{"formula": "isolated neutral K–Kr diatomic system", "case": "stationary Kr atom bombarded by K at the stated lab energy, classical treatment, repulsive wall only, lowest state found", "xc": "scalar-relativistic r2SCAN", "remark": "not checked against measurements", "Sn at 147 eV [eV Å²]": 288, "Sn at 440 eV [eV Å²]": 484, "Sn at 1467 eV [eV Å²]": 762, "Sn at 4400 eV [eV Å²]": 1100}
{"formula": "the reaction CH2CH* → CH2C* + H* on Si/Ti-terminated C54-TiSi2(131) (axes a < b < c)", "xc": "harmonic transition-state theory on r2SCAN+rVV10//rev-vdW-DF2", "remark": "the same calculation in rev-vdW-DF2 missed its lab check on barriers", "log10(kf/s⁻¹) at 200 °C": 5.6, "log10(kf/s⁻¹) at 300 °C": 7.0, "log10(kf/s⁻¹) at 400 °C": 7.9, "log10 kb (s⁻¹ per site, unit coverages) at 300 °C": 8.8}
{"formula": "the reaction MoO2(NH)Cl* → MoO2(HCl)N* on Mo/N-terminated β-Mo2N(001)", "xc": "optB88-vdW//rev-vdW-DF2", "remark": "this method puts whole depositions too far uphill; the program warned about an electronic state", "reaction energy with each species adsorbed separately [eV]": 2.28}
{"formula": "V2B3", "sg": "Cmcm", "xc": "HSE06 hybrid DFT", "remark": "not checked against measurements", "areal ballistic conductance for transport normal to the (001) plane [×10¹⁵ S/m²]": 0.832, "areal ballistic conductance for transport normal to the (100) plane [×10¹⁵ S/m²]": 0.745, "areal ballistic conductance for transport normal to the (010) plane [×10¹⁵ S/m²]": 0.608, "areal ballistic conductance for transport normal to the (110) plane [×10¹⁵ S/m²]": 0.741, "areal ballistic conductance for transport normal to the (101) plane [×10¹⁵ S/m²]": 0.753, "areal ballistic conductance for transport normal to the (011) plane [×10¹⁵ S/m²]": 0.827}
{"formula": "single B atom adsorbed on Ru(0001)", "xc": "r2SCAN+rVV10", "dTS(ad–Ru), shortest, lowest-barrier hop [Å]": 1.94, "elevation above the unadsorbed surface's outermost atom at the activated state of the easiest hop [Å]": 1.27, "Bader charge at the transition state for the most favourable hop [e]": 0.08, "absolute Hirshfeld spin moment of the adatom at the saddle point of the easiest hop [μ_B]": 0.00}
{"formula": "polar orthorhombic (Pca21) Hf0.5Zr0.5O2 with Ba on 3.12% of the cation sites and compensating vacancies on 1.56% of the O sites", "case": "(001) film at -2% biaxial strain, one quasi-random Zr16Hf15BaO63 cell, single domain, axis 1 the long one and 3 along the polarization as counted from fluorite", "xc": "DFT (PBEsol)", "remark": "not checked against measurements", "elastic constant C44 [GPa]": 87, "elastic constant C55 [GPa]": 91, "elastic constant C66 [GPa]": 129}
{"formula": "clean Cu(111)", "case": "reaction Hf(NEtMe)4 → Hf(NEtMe)3* + NEtMe* (Hf(NEtMe)4 = tetrakis(ethylmethylamido)hafnium) at a full inhibitor layer of acetic acid (bound by AcOH → C2H3O2* + ½ H2; 6.7 per nm²), less one molecule per cell,, 1.48 nm² supercell, gas pressure 10 Pa", "xc": "transition-state theory on optB88-vdW//r2SCAN+rVV10", "remark": "not checked against measurements; the inhibitors move aside, over an unknown barrier; with estimated vibrations", "log10 of the net rate per site in s⁻¹ at 150 °C, ignoring competing reactions": -10.3, "log10 of the net rate per site in s⁻¹ at 250 °C, ignoring competing reactions": -9.5, "log10 of the net rate per site in s⁻¹ at 350 °C, ignoring competing reactions": -8.8}
{"formula": "a-SiO2 (4.1 OH/nm²)", "case": "etch step (*O)3SiF + SF4(g) → (*O)2SiF2 + *OSF3 (SF4 breaking the Si-O back bond), Si site with initial bond lengths Si-F 1.58 Å and Si-O 1.60, 1.61, 1.63 Å, breaking the 1.60 Å bond, 1.45 nm² cell", "xc": "r2SCAN+rVV10", "remark": "one patch of a glass that a learned potential made; one site of one small amorphous model; the reference surface relaxed to a lower form; the surface is metastable, as it has a lower form; charges from the smooth valence density", "total Bader charge of the gas-derived atoms in the adsorbed product state [e]": -0.29}
{"formula": "InGaZnO4 with an amorphous structure", "case": "Ga atom (bonded to 4 O; 3.61 Å from the defect) at an O vacancy (charge 0; the missing O was bonded to 3 In and 1 Ga; nearest metals Ga at 1.8 Å, In at 2.0 Å, In at 2.3 Å, In at 2.6 Å and Ga at 3.6 Å)", "xc": "r2SCAN meta-GGA", "remark": "such values missed their lab check; a learned potential made the glass; it may ionize in a larger cell", "⁷¹Ga QCC (C_Q) [MHz]": 12.4, "quadrupole asymmetry parameter η": 0.58}
{"formula": "formation of OsO3(OH)Cl from OsO4 and HCl via gas-phase addition", "xc": "transition-state theory with Eckart tunneling on ωB97M-V//ωB97X-D3(BJ)", "remark": "not checked against measurements; may be far slower at low pressure", "decadic logarithm of the fraction of reactive collisions in the infinite-pressure limit at 100 °C": -16.2, "decadic logarithm of the fraction of reactive collisions in the infinite-pressure limit at 200 °C": -13.5, "decadic logarithm of the fraction of reactive collisions in the infinite-pressure limit at 300 °C": -11.7, "decadic logarithm of the fraction of reactive collisions in the infinite-pressure limit at 400 °C": -10.4}
{"formula": "an adlayer of CHC on Si-terminated CoSi2(111)", "case": "1.12 nm² cell", "xc": "optB88-vdW//rev-vdW-DF2", "remark": "not checked against measurements; the surface itself rearranges; lies above a mixture of thinner and denser layers in rev-vdW-DF2", "adlayer formation energy per adsorbate at 10.8/nm², with gaseous CH4 and H2 as reference states [eV]": 3.77}
{"formula": "wurtzite GaN", "sg": "P63mc", "case": "F on N's site next to a vacancy of Ga, charge +1, spin 1, about Cs symmetry, nucleus: N with 3 Ga at 1.87 to 1.88 Å, 3.41 Å from the atom with the most spin", "xc": "r2SCAN on HSE06 geometries", "remark": "the ground state is unsure; in a test radical the isotropic part was over 25% off the all-electron value", "¹⁴N Fermi contact hyperfine constant [MHz]": 14.5, "axial part b of the ¹⁴N hyperfine interaction (A∥ = a_iso + 2b) [MHz]": 4.94}
{"formula": "isolated neutral F–Mg diatomic system", "case": "collision: head-on, energy: CM frame, electronic state: lowest found", "xc": "scalar-relativistic Hartree-Fock", "remark": "not checked against measurements", "minimum approach distance at an energy of 1 eV [Å]": 1.320, "minimum approach distance at an energy of 3 eV [Å]": 1.266, "minimum approach distance at an energy of 10 eV [Å]": 1.149, "minimum approach distance at an energy of 30 eV [Å]": 0.987, "minimum approach distance at an energy of 100 eV [Å]": 0.720, "minimum approach distance at an energy of 300 eV [Å]": 0.4924}
{"formula": "pristine (100) surface of TiN", "case": "reaction [C4H9S]* + MoCp2H2 → H* + [C4H9S]MoH(C5H5)2 (MoCp2H2 = bis(cyclopentadienyl)dihydridomolybdenum) at a full inhibitor layer of butanethiol (bound by BuSH → C4H9S* + ½ H2; 5.6 per nm²), less one molecule per cell,, 1.78 nm² supercell, gas pressure 10 Pa", "xc": "transition-state theory on rev-vdW-DF2//r2SCAN+rVV10", "remark": "not checked against measurements; a higher saddle may lie on the way; from a constrained structure, not a true saddle; other bonds change too; the reference layer relaxed to a lower form; with estimated vibrations", "log10 of the backward rate constant (s⁻¹) at 250 °C": 2.2}
{"formula": "amorphous In-Ga-Zn-O (In:Ga:Zn = 3:1:2)", "case": "O atom (bonded to 1 In, 1 Ga and 1 Zn; 2.73 Å from the defect) at interstitial H (charge -1; as H on metal; nearest metals Zn at 1.6 Å, In at 2.1 Å, Zn at 2.6 Å, Zn at 2.7 Å and Zn at 3.1 Å)", "xc": "r2SCAN meta-GGA", "remark": "such values missed their lab check; a learned potential made the glass; usually not the lowest form at this charge", "¹⁷O QCC (C_Q) [MHz]": 4.26, "quadrupole asymmetry parameter η": 0.47}
{"formula": "Ag at the Cu(111)/β-Si3N4(0001) coincidence interface", "case": "solute coverage 1 atom per 0.50 nm², 9:1 coincidence cell, 0° rotation, Si3N4 strained -0.3% and -0.3%", "xc": "DFT (PBEsol)", "remark": "the same calculation in r2SCAN missed its lab check; an idealized interface, with no sites tried inside the Si3N4; the conductor would break within itself first; the fracture surfaces are metastable; includes a transfer of charge that parted faces wouldn't have", "change in ideal work of separation per segregant atom, Rice-Wang thermodynamic model, segregant on the Si3N4 fracture surface (negative if embrittling) [eV]": 0.34}